| crystal | symmetry | system | method | S (AMSET, n_e = 10¹⁹ cm⁻³, T = 300 K) [μV K⁻¹] | AMSET power factor at 300 K and optimal electron doping [μW/(cm K²)] | n-type PF_max at 300 K (AMSET, best axis) [μW/(cm K²)] | ratio of the maximum n-type power factor along the best axis to the worst-axis power factor at the same carrier concentration (AMSET, 300 K) | ZT at optimal n-type doping (T = 300 K, assumed κ_L) |
|---|---|---|---|---|---|---|---|---|
| cubic TiCu4Se4 | P-43m, no. 215 | temperature: 300, bands: hse06, carriers: electrons, doping: 19 | AMSET without the carriers' screening of phonons (r²SCAN's bands fitted to HSE06's, with spin-orbit coupling) | -591 | 46.6 | 46.6 | 1.0 | 0.94 |
| triclinic In2Te4S | P-1, no. 2 | temperature: 300, bands: hse06, carriers: electrons, doping: 19 | AMSET without the carriers' screening of phonons (r²SCAN's bands fitted to HSE06's, with spin-orbit coupling) | -163 | 5.8 | 9.8 | 3.5 | 0.16 |
| rhombohedral Co3Sn3Ge3IrTe6 | R-3, no. 148 | temperature: 300, bands: hse06, carriers: electrons, doping: 19 | AMSET without the carriers' screening of phonons (r²SCAN's bands fitted to HSE06's, with spin-orbit coupling) | -370 | 31.0 | 34.6 | 1.2 | 0.56 |
| Be3N2 | P63/mmc | temperature: 300, bands: hse06, carriers: electrons, doping: 19 | AMSET without the carriers' screening of phonons (r²SCAN's bands fitted to HSE06's, with spin-orbit coupling) | -228 | 18.6 | 26.1 | 1.8 | 0.52 |
| orthorhombic boron oxide | Pbca, no. 61 | temperature: 300, bands: hse06, carriers: electrons, doping: 19 | AMSET (r²SCAN's bands fitted to HSE06's, with spin-orbit coupling) | -282 | 8.8 | 11.5 | 2.0 | 0.22 |
| rhombohedral Sn3RhCo3Ge3Te6 | R-3, no. 148 | temperature: 300, bands: hse06, carriers: electrons, doping: 19 | AMSET without the carriers' screening of phonons (r²SCAN's bands fitted to HSE06's, with spin-orbit coupling) | -456 | 44.4 | 50.2 | 1.2 | 0.93 |
| trigonal ordered Mg2.5Zn0.5Sb2 | P3m1, no. 156 | temperature: 300, bands: hse06, carriers: electrons, doping: 19 | AMSET without the carriers' screening of phonons (r²SCAN's bands fitted to HSE06's, with spin-orbit coupling) | -231 | 17.1 | 18.9 | 1.4 | 0.39 |
| rhombohedral MgAs2Te4 | R-3m, no. 166 | temperature: 300, bands: hse06, carriers: electrons, doping: 19 | AMSET without the carriers' screening of phonons (r²SCAN's bands fitted to HSE06's, with spin-orbit coupling) | -264 | 62.1 | 64.5 | 1.1 | 0.84 |
| monoclinic Tl3KTe2SeS | P2_1, no. 4 | temperature: 300, bands: hse06, carriers: electrons, doping: 19 | AMSET without the carriers' screening of phonons (r²SCAN's bands fitted to HSE06's, with spin-orbit coupling) | -220 | 8.6 | 16.1 | 3.3 | 0.17 |
| MgIn2SnO6 | Ibca | temperature: 300, bands: hse06, carriers: electrons, doping: 19 | AMSET (r²SCAN's bands fitted to HSE06's, with spin-orbit coupling) | -120 | 3.8 | 3.9 | 1.1 | 0.10 |
| monoclinic zinc monoarsenide | P2_1/c, no. 14 | temperature: 300, bands: hse06, carriers: electrons, doping: 19 | AMSET without the carriers' screening of phonons (r²SCAN's bands fitted to HSE06's, with spin-orbit coupling) | -106 | 13.7 | 14.5 | 1.2 | 0.30 |
| trigonal Sn2NaKSb2 | P3m1, no. 156 | temperature: 300, bands: hse06, carriers: electrons, doping: 19 | AMSET without the carriers' screening of phonons (r²SCAN's bands fitted to HSE06's, with spin-orbit coupling) | -275 | 29.4 | 35.4 | 2.0 | 0.58 |
| cubic Ga4ZnHgO8 | F-43m, no. 216 | temperature: 300, bands: hse06, carriers: electrons, doping: 19 | AMSET (r²SCAN's bands fitted to HSE06's, with spin-orbit coupling) | -110 | 3.6 | 3.6 | 1.0 | 0.10 |